Computed values

Within MACE-MPA-0 (machine-learned potential), BaSrHfTiO6 in Pmmm is found to have a B0 of 165 GPa. Within PBEsol, WSi3C4 in P-43m is found to have a B0 of 208 GPa.